DFT results

| compound | space group | system | functional | remark | result |
|---|---|---|---|---|---|
| Si3Ge:Sn (P-4m2, [Sn] = 3.8×10²⁰ cm⁻³, 3.12% of Ge sites) | - | periodically doped ordered alloy, neutral impurities, r2SCAN cell parameters from before doping, excluding SOC | LAK on r2SCAN geometries | not checked against measurements | shift of the valence band edge on doping (aligned at the host's cores) 0.018 eV; spectral weight kept by the valence band edge 99 %; share of the valence band edge on Sn 2.3 %; shift of the conduction band edge on doping (aligned at the host's cores) -0.004 eV; spectral weight kept by the conduction band edge 99 %; share of the conduction band edge on Sn 1.3 % |
| amorphous In-Ga oxide (In:Ga = 3:1) | - | O atom (bonded to 3 In and 1 Ga at 1.86 to 2.26 Å), defect-free, quenched sample 2 | LAK on r2SCAN geometries | such values missed their lab check; a learned potential made the glass | quadrupole coupling C_Q of ¹⁷O -2.14 MHz |
| antipolar o-HfO2 (001) film (Pbca, freestanding, 6 cation layers thick) | - | 2 O replaced with 2 NH per face per 52 Å² surface unit cell, indices based on a 10.0 × 5.2 × 5.0 Å unit cell | r2SCAN+rVV10 | not checked against measurements | mean cation Bader charge in cation layer 1 (counted from the surface, mean of both faces) 2.55 e; mean cation Bader charge in cation layer 2 (counted from the surface, mean of both faces) 2.62 e; mean cation Bader charge in cation layer 3 (counted from the surface, mean of both faces) 2.66 e |
| the gas-phase reaction Al(N(CH3)2)2(EtCp) → Al(cyclo[C(CH2CH2)CHCHCHCH])(N(CH3)2) + HN(CH3)2 | - | - | r2SCAN-D4//PBE0-D3(BJ) | the same calculation in ωB97M-V missed its lab check on main-group barriers; a bond opens before this saddle, over an unknown barrier | activation enthalpy at 298 K (one step) 143.2 kJ/mol |
| anatase titania | - | Cl interstitial, in the energetically most favorable arrangement on its migration route | PBEsol | a rival form or path lies close; not checked against measurements | relaxation volume (charge -1, Fermi level at the valence band top) 15.5 Å³; relaxation volume (charge -1, Fermi level at the conduction band bottom) 16.7 Å³ |
| gas-phase reaction BH2(OMe) → BH(OMe) + H | - | - | a collision-limit estimate on ωB97M(2)//PBE0-D3(BJ) | not checked against measurements | log10 of an upper bound on the high-pressure rate constant in s⁻¹ (200 °C) -31.4; log10 of an upper bound on the high-pressure rate constant in s⁻¹ (300 °C) -22.9; log10 of an upper bound on the high-pressure rate constant in s⁻¹ (400 °C) -17.0 |
| gaseous IrBr2 | - | name: iridium dibromide | ωB97M-V//ωB97X-D3(BJ) | - | ground-state spin multiplicity 4 |
| interstitial fluorine in amorphous indium gallium oxide (In:Ga = 1:1) | - | site of a threefold-coordinated fluoride anion at charge -1, F–In distances of 2.17, 2.18 and 2.24 Å, Fermi energy at the conduction band edge, with respect to ½F2 | HISS | a learned potential made the glass; not checked against measurements; one site in one model | formation energy (charge -1) -3.72 eV |
| Nb (niobium metal) | Im-3m, cubic | isolated 1.83 nm thick (100) slab, 11 monolayers, 300 K, transport along [001] | RPBE on rescaled r2SCAN geometries | not checked against measurements | ballistic conductance per width 28.5 G₀/nm; ballistic conductance per cross-sectional area 1.20 ×10¹⁵ S/m²; ratio to the bulk's ballistic conductance per area 0.635; ratio to the bulk's conductivity (at the same constant relaxation time) 0.509 |
| wurtzite GaN | P63mc | Fe on Ga's site next to a vacancy of N, charge 0, spin 2, about Cs symmetry, nucleus: Ga with 4 N at 1.92 to 1.96 Å, 3.16 Å from the atom with the most spin, mean of 4 alike | PBEsol on HSE06 geometries | the isotropic part lacks core polarization | isotropic ⁶⁹Ga hyperfine coupling a 12.3 MHz; axial ⁶⁹Ga hyperfine coupling b (A∥ = a + 2b) 1.17 MHz |
| amorphous InGaZnO4 (cooled at 270 K/ps) | - | Zn atom (neighbours O at 1.91, 1.91, 1.97 and 2.05 Å; nearest metal In at 2.93 Å), defect-free, quenched sample 4 | r2SCAN | not checked against measurements; a learned potential made the glass | initial-state Zn 1s binding-energy shift (relative to its element's mean in the defect-free film) -0.08 eV |
| clean ruthenium (0001) surface | - | reaction triazole → C2H3N3* (with its ring open; triazole = 1,2,4-triazole), supercell area of 1.01 nm² | RPBE//r2SCAN+rVV10 | r2SCAN+rVV10 missed its lab check on barriers | activation barrier (from the adsorbed state) 0.48 eV; transition-state energy (relative to the separated reactants) 0.66 eV |
| α-cristobalite SiO2(101) with 4.9 single silanols per nm² | - | reaction O-Hf(C5H5)(NMe2)2* + iPrOH → O-Hf(C5H5)(NMe2)(OiPr)* + HNMe2 (co-reactant's ligand exchange; following O-H* + HfCp(NMe2)3 → O-Hf(C5H5)(NMe2)2* + HNMe2; the grafted Hf is bonded to one O of the surface), 1.63 nm² cell | rev-vdW-DF2//r2SCAN+rVV10 | r2SCAN+rVV10 missed its lab check on barriers; a higher saddle may lie on the way; a lower path may exist | activation barrier (from the adsorbed state) 0.92 eV; transition-state energy (relative to the separated reactants) 0.03 eV |
| niobium-doped 2H-MoSe2 (P63/mmc) at a doping concentration of 2.0×10²¹ cm⁻³ (12.5% of Mo sites) | - | layered crystal in bulk form, neutral dopant superlattice, r2SCAN+rVV10 cell parameters of the undoped host, SOC excluded | TASK on r2SCAN+rVV10 geometries | not checked against measurements; the sampled k-points may miss some valleys | Fermi level below the valence band edge (undoped host with as many holes in jellium) 0.479 eV |
| aqueous etching reaction in which HF acts with HCl to split the Si–N bond of Si(OH)3-NH2 (a model cluster for Si3N4) | - | with 3 extra water molecules treated explicitly, 1 mol L⁻¹ preassembled etchant, via an associative pathway | r2SCAN-D4/SMD//B3LYP-D4 | this method missed its lab check | Gibbs energy of the reactant complex relative to the separated reactants (25 °C) -29.8 kJ/mol; Gibbs energy of the first transition state relative to the separated reactants (Si-F forms and H transfer, 25 °C) -18.3 kJ/mol; Gibbs energy of the intermediate relative to the separated reactants (adduct, 25 °C) -57.6 kJ/mol; Gibbs energy of the second transition state relative to the separated reactants (Si-N breaks, 25 °C) -40.0 kJ/mol; Gibbs energy of the product complex relative to the separated reactants (25 °C) -114.1 kJ/mol |
| dissociative electron attachment to gas-phase TaH2Cl yielding Cl⁻ and TaH2 | - | - | ωB97M-V//ωB97X-D3(BJ) | not checked against measurements; a ground state's spin is unsure | thermochemical threshold energy at 0 K 1.68 eV |
| am-In2O3 | - | In atom (neighbours O at 2.11, 2.13, 2.16, 2.17 and 2.30 Å; H at 1.89 Å; nearest metal In at 3.16 Å; 1.89 Å from the defect) at interstitial H (charge -1; as H on metal; nearest metals In at 1.9 Å, In at 2.0 Å, In at 2.9 Å, In at 3.1 Å and In at 3.1 Å) | r2SCAN | not checked against measurements; a learned potential made the glass; usually not the lowest form at this charge; without the cell's charged background, about 0.2 eV higher per unit of positive charge; with the core hole its sign may differ | initial-state In 1s binding-energy shift (relative to its element's mean in the defect-free film) -0.17 eV; initial-state In 1s binding-energy shift (relative to the same atom without the defect) -0.27 eV |
| amorphous In-Ga-Zn oxide (In:Ga:Zn = 2:1:1) | - | O atom (bonded to 2 In and 1 Zn; to 2 In, 1 Ga and 1 Zn without the defect; 2.59 Å from the defect) at interstitial H (charge +1; as a hydroxyl; nearest metals Ga at 2.5 Å, In at 2.7 Å, In at 3.0 Å, In at 3.3 Å and Zn at 3.5 Å) | LAK on r2SCAN geometries | such values missed their lab check; a learned potential made the glass | quadrupole coupling C_Q of ¹⁷O 3.71 MHz |
| gaseous PFCl2 | - | name: dichlorofluorophosphine | ωB97X-D3(BJ) | - | harmonic wavenumber (mode 1 of 6 in ascending order) 202 cm-1; harmonic wavenumber (mode 2 of 6 in ascending order) 271 cm-1; harmonic wavenumber (mode 3 of 6 in ascending order) 333 cm-1; harmonic wavenumber (mode 4 of 6 in ascending order) 533 cm-1; harmonic wavenumber (mode 5 of 6 in ascending order) 551 cm-1; harmonic wavenumber (mode 6 of 6 in ascending order) 855 cm-1 |
| formation of the SiHBr2⁺/H⁻ ion pair in electron collisions with free SiH2Br2 molecules | - | - | PBE0-D3(BJ)//ωB97X-D3(BJ) | not checked against measurements | thermochemical threshold energy at 0 K 10.72 eV |
| a-InGaZnO (In:Ga:Zn = 1:3:2) | - | Ga atom (neighbours O at 1.81, 1.85 and 1.85 Å; nearest metal In at 2.83 Å; 2.79 Å from the defect) with the most spin in its sphere at an O vacancy holding one H (charge 0; as H on metal; the missing O was bonded to 2 Ga and 1 Zn; nearest metals Ga at 1.7 Å, Zn at 2.0 Å, Ga at 2.8 Å, Ga at 3.3 Å and Ga at 3.3 Å) | LAK on r2SCAN geometries | a learned potential made the glass; it may ionize in a larger cell; this form is never the stable one in HSE06 | net s spin on the atom (in its PAW sphere) 0.102 electrons; net p spin on the atom (in its PAW sphere) 0.095 electrons; net d spin on the atom (in its PAW sphere) 0.007 electrons |
| In adatom on free-standing 1H-MoTe2 monolayer with a Mo monovacancy | - | - | r2SCAN+rVV10 | not checked against measurements; a trap on the path costs more to leave; assumes that the spin changes freely; leaving the opening costs more | barrier to pass through the sheet from where it lands 0.41 eV |
| Ta2N (ditantalum nitride) | P-31m, trigonal | Al diffusion via vacancies, substitutional on the Ta site, paired with a Ta vacancy, chemical potentials limited by the elemental phases or spontaneous vacancy formation, competing compounds neglected | optB86b-vdW on r2SCAN geometries | the same calculation in r2SCAN missed its lab check; diffusion in real samples may be far faster | activation energy of diffusion with equilibrium vacancies (Ta-rich) 6.00 eV; activation energy of diffusion with equilibrium vacancies (N-rich) 4.45 eV |
| SiClI + I channel of gas-phase SiClI2 dissociation | - | - | PBE0-D3(BJ)//ωB97X-D3(BJ) | not checked against measurements | bond dissociation energy at 0 K 1.71 eV |